When PtSSe (Se-Pt-S from the top) on PtS2 in the AbC CbA stacking (sites lettered from the bottom, anions in capitals, strained to a common lattice) is calculated with HSE06-D3(BJ) on r2SCAN+rVV10 geometries (remark: not checked against measurements; sensitive to the layer spacing, which this method didn't relax), the energy relative to AbC AcB stacking is 182.94 meV per unit cell.
We ran r2SCAN+rVV10 on an antiparallel bilayer of CdCl2 on ZrSe2 with its upper layer shifted 1/6 of the cell's long diagonal from AbC CbA stacking (sites lettered from the bottom, anions in capitals, strained to a common lattice, AbC AcB is at 1/3) (remark: not checked against measurements) and found that its energy relative to AbC AcB stacking is 42.97 meV per unit cell, its interlayer spacing between the facing atomic planes is 3.450 Å and its electrostatic potential step (vacuum above minus below) is 73.1 mV.
We ran DFT (LDA) on a vdW heterojunction of 1L MgCl2 on 1L PtSe2 with antiparallel AbC-BaC stacking order (sites lettered from the bottom, anions in capitals, strained to a common lattice) (remark: not checked against measurements) and found that its energy relative to AbC AcB stacking is -1.92 meV per unit cell, its interlayer spacing between the facing atomic planes is 3.044 Å, its electrostatic potential step (vacuum above minus below) is 184.6 mV, its interlayer shear mode of rigid layers is 17.9 cm-1 and its interlayer breathing mode of rigid layers is 34.8 cm-1.